Computed values

Compound & Symmetry & Theory & Result \\
\hline
monoclinic FeO$_6$SrTe & C2 & HSE06 & calculated energy gap 2.05 eV \\
orthorhombic Be$_4$Ru(110) surface & Cmcm & PBEsol & specific surface energy 2.49 J m⁻² \\